Calculated properties

Ti2CoGa (P4/mmm), substitutional palladium on the cobalt site, substitution level 1/8; GGA-PBEsol; substitution energy E_sub -0.18 eV
M-type LuTaO4 (C2/c), substitutional lithium on the tantalum site, substitution level 1/4; HSE06 hybrid DFT; substitution energy E_sub 12.67 eV
Sc4NS (C2/m), C substituting for S, 1 in 6; GGA-PBEsol; substitution energy E_sub 2.40 eV
ordered Hf0.5Zr0.5NbSn (I4mm), substitutional antimony on the tin site (next to 4 Hf, 4 Nb and 1 Zr), substitution level 1/10; OFR2 (remark: doubtful: it includes the strain energy of another functional's geometry); substitution energy E_sub -0.51 eV
α-ThSi2-type CaSi2, substitutional strontium on the calcium site, substitution level 1/18; DFT-LDA (remark: doubtful: it includes the strain energy of another functional's geometry); substitution energy E_sub 0.00 eV
BaGe2 (Pnma), Bi substituting for Ge (site 1 of 3), 1 in 32; r2SCAN meta-GGA; substitution energy E_sub 0.56 eV
CuAsO4 (I-4), substitutional gold on the copper site, substitution level 1/4; vdW-DF-cx (remark: doubtful: it includes the strain energy of another functional's geometry); substitution energy E_sub 0.74 eV
InGa4Sb5 (I-4), Pb substituting for Ga, 1 in 12; r2SCAN+rVV10 (remark: doubtful: it includes the strain energy of another functional's geometry); substitution energy E_sub 1.33 eV
ordered K0.5Na0.5TaO3 (Fm-3m), substitutional cesium on the potassium site, substitution level 1/4; r2SCAN meta-GGA; substitution energy E_sub 1.77 eV
TaSn3SSe7 (P3m1), substitutional niobium on the tantalum site, substitution level 1/4; r2SCAN+D3(BJ); substitution energy E_sub -0.19 eV
PdNiGe (P4/nmm), Cr substituting for Ge, 1 in 8; SCAN (remark: doubtful: it includes the strain energy of another functional's geometry); substitution energy E_sub 2.24 eV
Li2TlBiCl6 (R-3), substitutional sodium on the lithium site, substitution level 1/6; r2SCAN meta-GGA; substitution energy E_sub -0.03 eV
L12 TiIr3 (Pm-3m), substitutional manganese on the titanium site, substitution level 1/8; GGA-PBEsol; substitution energy E_sub 2.47 eV
In4P3As (Pmm2), Se substituting for As, 1 in 4; vdW-DF-cx (remark: doubtful: it includes the strain energy of another functional's geometry); substitution energy E_sub 0.14 eV
tetradymite-type Bi2Se2Te, substitutional sulfur on the selenium site, substitution level 1/14; PBEsol+D3(BJ) (remark: doubtful: it includes the strain energy of another functional's geometry); substitution energy E_sub -0.14 eV
HfNb2Mo3 (P4/mmm), substitutional tantalum on the niobium site, substitution level 1/8; r2SCAN meta-GGA; substitution energy E_sub -0.10 eV